We ran PET-OMat-S (machine-learned potential) on Fe5CoNi6 (Immm) and found that its energy of formation is -0.06 eV/atom. We ran PBEsol on CdZn2O3 (P3m1) and found that its energy of formation is -1.29 eV/atom. When Sc4SnAsTe2 (P2/m) is calculated with PBEsol, the energy of formation is -1.13 eV/atom. When MnSrZn3 (Pm-3m) is calculated with SevenNet-l3i5 (machine-learned potential) (remark: not the ground state), the energy of formation is 0.11 eV/atom. When rock-salt plutonium monoantimonide is calculated with TM, the energy of formation is -0.81 eV/atom. In the lab, PuSb (Fm-3m) shows a formation enthalpy of -150 kJ/mol (298 K). We ran PET-MAD-S 1.6 (machine-learned potential) on HgS3Se2Zn4 (I-4m2) and found that its energy of formation is -0.81 eV/atom. We ran HSE06 on In4IrRh (P4/mmm) (remark: doubtful: it includes the strain energy of another functional's geometry) and found that its energy of formation is -0.37 eV/atom. We ran PET-OMat-S (machine-learned potential) on Cd3Nb4 (I4/mmm) and found that its energy of formation is 0.22 eV/atom. We ran MACE-MPA-0 (machine-learned potential) on Mo4NiPt (P2/m) and found that its energy of formation is 0.00 eV/atom. We ran MACE-MPA-0 (machine-learned potential) on InRhTa4 (I422) and found that its energy of formation is 0.09 eV/atom. When CoHf2V3 (R-3m) is calculated with r2SCAN, the energy of formation is -0.16 eV/atom. We ran vdW-DF-C09 on BaCu2Ga (R-3m) and found that its energy of formation is -0.21 eV/atom. When HfNbV2N4 (P4/mmm) is calculated with PET-OMat-S (machine-learned potential), the energy of formation is -1.17 eV/atom. We ran RPA@PBEsol on CoNi2Si (F-43m) (remark: doubtful: it includes the strain energy of another functional's geometry) and found that its energy of formation is -0.23 eV/atom. We ran HSE06 on CuH6Pb (R-3m) (remark: doubtful: it includes the strain energy of another functional's geometry) and found that its energy of formation is 0.59 eV/atom. When I6KTa (C2/m) is calculated with PET-OMat-S+D3(BJ) (machine-learned potential), the energy of formation is -0.98 eV/atom.